First-principles data

ordered Mg0.25Zn0.75Se [No. 215], F interstitial (F_{i}), alloy with an ordered atomic arrangement
functional: DD-RSH-CAM
remark: a lower state may be missing; this method missed its lab check
highest stable charge: 1 e
lowest stable charge: -1 e

ordered Mg0.125Zn0.875Se [No. 216], Ta interstitial (Ta_{i}), alloy with an ordered atomic arrangement
functional: DD-RSH-CAM
remark: a lower state may be missing; a charge may not be stable; a further charge may be stable; this method missed its lab check
highest stable charge: 5 e

cubic Al3GaP4 [P-43m], bismuth replacing aluminum, alloy with an ordered atomic arrangement
functional: r2SCAN with HSE06 band edges
highest stable charge: 2 e
lowest stable charge: 0.00 e